Simulation summary

According to GGA-PBEsol, Cu2FeSnSe4 (I-42m, tetragonal) (-1% strain applied along the [110] axis) has an electronic density of states near the Fermi level (within about 0.2 eV) of 0.456 states/eV per atom, a spin polarization around the Fermi energy of -44.98 %, a max. atomic spin moment ms of 2.975 Bohr magnetons, a strain-induced change in total energy of 0.456 meV atom⁻¹ and a tension-positive uniaxial stress of -0.604 GPa. At the GGA-PBEsol level, NiCuMg (P3m1) (on the lattice of NiCuIn) shows an electronic density of states near the Fermi level (within about 0.2 eV) of 0.617 states/eV per atom.